beta-Ga2O3 in C2/m, Ni_i, orientation-averaged, defect charge +2, spin moment 2 μ_B, concentration 1·10²⁰ cm⁻³, neglecting scattering by free electrons and holes by PBEsol (partly with r2SCAN force constants) + T-matrix and Boltzmann transport (remark: the same calculation in r2SCAN missed its lab check on dopants that give free carriers; the defect's scattering is probably a little low; leaves out scattering by the defect's spin or reorientation) => lattice thermal conductivity at 300 K (free paths limited by boundaries to 20 nm) 4.58 W/(m K), lattice thermal conductivity at 300 K (free paths limited by boundaries to 100 nm) 6.94 W/(m K), lattice thermal conductivity at 300 K (free paths limited by boundaries to 1000 nm) 10.4 W/(m K)
β-Si3N4 in P63/m, C on N's site, 2c (on the threefold axis) N site, charge +1, C relaxed off the site, no free-carrier scattering, averaged over directions by r2SCAN + T-matrix and Boltzmann transport (remark: this method missed its lab check on dopants that give free carriers; the defect's scattering is probably a little low; this method makes the pure crystal's conductivity far too high) => lattice thermal conductivity at 300 K (1e17 defects/cm³) 205 W/(m K), lattice thermal conductivity at 300 K (1e18 defects/cm³) 204 W/(m K), lattice thermal conductivity at 300 K (1e19 defects/cm³) 193 W/(m K), lattice thermal conductivity at 300 K (1e20 defects/cm³) 142 W/(m K), lattice thermal conductivity at 300 K (1e21 defects/cm³) 69.9 W/(m K)
zinc-blende AlSb, Co_Al, q = -1, S = 3/2, without phonon–carrier scattering, n_def = 1×10²⁰ cm⁻³ by r2SCAN + T-matrix and Boltzmann transport (remark: this method missed its lab check on dopants that give free carriers; leaves out scattering by the defect's spin or reorientation) => lattice thermal conductivity at 300 K (with only the defect's mass change) 53.1 W/(m K)
wurtzite GaN in P6_3mc, Pd_Ga, charge q = 0, 2S = 3, direction-averaged by r2SCAN + T-matrix and Boltzmann transport (remark: this method missed its lab check; leaves out scattering by the defect's spin or reorientation) => lattice thermal conductivity at 300 K (1e17 defects/cm³) 240 W/(m K), lattice thermal conductivity at 300 K (1e18 defects/cm³) 236 W/(m K), lattice thermal conductivity at 300 K (1e19 defects/cm³) 206 W/(m K), lattice thermal conductivity at 300 K (1e20 defects/cm³) 123 W/(m K), lattice thermal conductivity at 300 K (1e21 defects/cm³) 49.1 W/(m K)
zinc-blende GaAs in F-43m, Nb on Ga's site, charge +1, 1 unpaired electron, no free-carrier scattering by HSE06 (partly with r2SCAN force constants) + T-matrix and Boltzmann transport (remark: the same calculation in r2SCAN missed its lab check on dopants that give free carriers; the defect's scattering is probably a little low; leaves out scattering by the defect's spin or reorientation; from a small supercell, whose images affect the defect strongly) => lattice thermal conductivity at 300 K (1e17 defects/cm³) 46.1 W/(m K), lattice thermal conductivity at 300 K (1e18 defects/cm³) 45.7 W/(m K), lattice thermal conductivity at 300 K (1e19 defects/cm³) 41.9 W/(m K), lattice thermal conductivity at 300 K (1e20 defects/cm³) 27.4 W/(m K), lattice thermal conductivity at 300 K (1e21 defects/cm³) 11.1 W/(m K)
monoclinic HfO2 in P2_1/c, Ni_Hf, orientation-averaged, defect charge -2, spin moment 2 μ_B, concentration 1·10²⁰ cm⁻³, neglecting scattering by free electrons and holes by r2SCAN + T-matrix and Boltzmann transport (remark: this method missed its lab check on dopants that give free carriers; leaves out scattering by the defect's spin or reorientation; the host's anharmonic force constants fit less well than usual) => lattice thermal conductivity at 300 K (with only the defect's mass change) 12.4 W/(m K)
ZnInGaO4 in R3m, Se_O, 1×10^20 uncharged defects per cm³ at oxygen positions with 1 Ga and 3 Zn in the first shell, ordered lattice by PBEsol (partly with r2SCAN force constants) + T-matrix and Boltzmann transport (remark: the same calculation in r2SCAN missed its lab check; the real, disordered material conducts heat much less well) => lattice thermal conductivity at 300 K (along c) 14.1 W/(m K)
alpha-Al2O3 in R-3c, V on Al's site, charge +2, no free-carrier scattering, 1e20 defects/cm³ by HSE06 (partly with r2SCAN force constants) + T-matrix and Boltzmann transport (remark: the same calculation in r2SCAN missed its lab check on dopants that give free carriers; the defect's scattering is probably a little low) => lattice thermal conductivity at 300 K (perpendicular to c) 30.2 W/(m K), lattice thermal conductivity at 300 K (along c) 31.7 W/(m K)
bixbyite In2O3 in Ia-3, Sc_In, In site with C2 symmetry, charge state +2, free-carrier scattering neglected, defect concentration 1 × 10²⁰ cm⁻³ by HSE06 (partly with r2SCAN force constants) + T-matrix and Boltzmann transport (remark: the same calculation in r2SCAN missed its lab check on dopants that give free carriers; the defect's scattering is probably a little low) => lattice thermal conductivity at 300 K (with only the defect's force-constant change) 11.4 W/(m K)
zinc-blende ZnSe, As_Se, N_defect = 1e20 cm^-3, charge state -1, free-carrier scattering omitted by HSE06 (partly with r2SCAN force constants) + T-matrix and Boltzmann transport (remark: the same calculation in r2SCAN missed its lab check on dopants that give free carriers; the defect's scattering is probably a little low; the change in the bonds probably reaches beyond the atoms calculated) => lattice thermal conductivity at 300 K (free paths limited by boundaries to 20 nm) 3.95 W/(m K), lattice thermal conductivity at 300 K (free paths limited by boundaries to 100 nm) 7.86 W/(m K), lattice thermal conductivity at 300 K (free paths limited by boundaries to 1000 nm) 13.0 W/(m K)
diamond cubic Si in Fd-3m, Sr_Si, q = +1, S = 1/2, Sr relaxed off-site, no electron-phonon scattering, defect density 1e20 cm⁻³ by r2SCAN + T-matrix and Boltzmann transport (remark: this method missed its lab check on dopants that give free carriers; leaves out scattering by the defect's spin or reorientation; rough, as its spin state depends on the k-points; rough, as an atom is too loosely held to be harmonic) => lattice thermal conductivity at 300 K (with only the defect's mass change) 92.2 W/(m K), lattice thermal conductivity at 300 K (with only the defect's force-constant change) 55.3 W/(m K)
3C-SiC in F-43m, I on C's site, charge +1, no free-carrier scattering, 1e20 defects/cm³ by HSE06 (partly with r2SCAN force constants) + T-matrix and Boltzmann transport (remark: the same calculation in r2SCAN missed its lab check on dopants that give free carriers; the defect's scattering is probably a little low; may not be converged in the phonon mesh; from a small supercell, whose images affect the defect strongly) => lattice thermal conductivity at 300 K (with only the defect's force-constant change) 270 W/(m K)